Se₆Sn₂Te (No. 12) by r2SCAN+SOC (remark: The undoped crystal's own electrons and holes change the coefficient by 10 μV/K or more up to 10¹⁹ per cm³ at 600 K and up to 10²⁰ at 900 K, and the second set's often at heavier doping and lower temperature too. Those values, of which some even have their sign reversed, hang on the gap, and on giving electrons and holes the same relaxation time. r2SCAN usually makes a gap too narrow. HSE06 gives these bands a gap of 0.58 eV) => intrinsic conductivity per unit relaxation time (σ/τ) along the best-conducting principal axis at T = 300 K 0.0079 ×10¹⁸ per Ω m s, intrinsic conductivity per unit relaxation time (σ/τ) along the best-conducting principal axis at T = 600 K 0.47 ×10¹⁸ per Ω m s, intrinsic conductivity per unit relaxation time (σ/τ) along the best-conducting principal axis at T = 900 K 2.3 ×10¹⁸ per Ω m s, undoped electrical conductivity over relaxation time along the second principal axis at 300 K 0.0050 ×10¹⁸ per Ω m s, undoped electrical conductivity over relaxation time along the second principal axis at 600 K 0.38 ×10¹⁸ per Ω m s, undoped electrical conductivity over relaxation time along the second principal axis at 900 K 2.1 ×10¹⁸ per Ω m s